[HSE06] Co4SiGe3 [R3], under -1% of biaxial strain in the (0001) plane ({111} on the underlying cubic axes): theoretical electronic gap between occupied and empty levels = 0.079 eV
[PBEsol] ordered Cd0.5Hg0.5S [R3m, No. 160]: theoretical electronic gap between occupied and empty levels = 0.103 eV
[PBEsol] GeSi5 [C2/m, No. 12], As substituting for Si (AsSi) (site 2 of 5), 1 out of 30: theoretical electronic gap between occupied and empty levels = 0.000 eV
[PBE] α-strontium disilicide: theoretical electronic gap between occupied and empty levels = 0.070 eV
[PBE] ordered Ge0.75Si0.25 [P-4m2, No. 115]: theoretical electronic gap between occupied and empty levels = 0.144 eV
[optB88-vdW] In2Ga2P3Sb [Cmm2]: theoretical electronic gap between occupied and empty levels = 0.069 eV
[revTPSS] YTaO4 [I-4m2], neutral O vacancy (next to 1 Ta and 2 Y), 30-atom cell: theoretical electronic gap between occupied and empty levels = 0.000 eV
[PBE] ordered AlP0.375As0.25Sb0.375 [P3m1, No. 156], Se substituting for As (SeAs) (site 2 of 2), 1 out of 6: theoretical electronic gap between occupied and empty levels = 0.000 eV